Simulation summary

When Mo3Se4Te4W in P3m1 (+1.12% shear strain between [1-100] and [11-20]) is calculated with SevenNet-l3i5+D3(BJ) (machine-learned potential) (remark: without LO-TO splitting), the highest Γ-point phonon frequency is 327 cm^-1. We ran DFT (r2SCAN) on Cs3I4Rb in Cmmm (remark: without LO-TO splitting) and found that its highest Γ-point phonon frequency is 70 cm^-1. We ran DFT (LDA) on GaInS5Te in P1 (remark: without LO-TO splitting) and found that its highest Γ-point phonon frequency is 383 cm^-1. When PbTe2 in I4/mcm (+6.75% shear strain between [110] and [001]) is calculated with DFT (PBEsol) (remark: without LO-TO splitting), the highest Γ-point phonon frequency is 167 cm^-1. When ZrNbSiC in P-6m2 is calculated with hybrid DFT (HSE06) (remark: without LO-TO splitting), the highest Γ-point phonon frequency is 608 cm^-1. When Li2InGaS4 in I-4 is calculated with DFT (r2SCAN) (remark: without LO-TO splitting), the highest Γ-point phonon frequency is 386 cm^-1. We ran DFT (PBEsol) on Li4SSe in P4/mmm (remark: without LO-TO splitting) and found that its highest Γ-point phonon frequency is 484 cm^-1. When CrHf2Pd in Fm-3m is calculated with PET-OMat-S (machine-learned potential) (remark: without LO-TO splitting), the highest Γ-point phonon frequency is 188 cm^-1. When H4S3SeSr2 in Cm is calculated with rVV10 (remark: without LO-TO splitting), the highest Γ-point phonon frequency is 2577 cm^-1. We ran DFT (r2SCAN) on InPdSb in Fmmm (remark: without LO-TO splitting) and found that its highest Γ-point phonon frequency is 163 cm^-1. We ran PET-MAD-S 1.6 (machine-learned potential) on AlMoNbTi3 in I4/mmm (remark: without LO-TO splitting) and found that its highest Γ-point phonon frequency is 312 cm^-1. We ran DFT (r2SCAN) on Hg2MgS4Zn in R3m (remark: without LO-TO splitting) and found that its highest Γ-point phonon frequency is 371 cm^-1.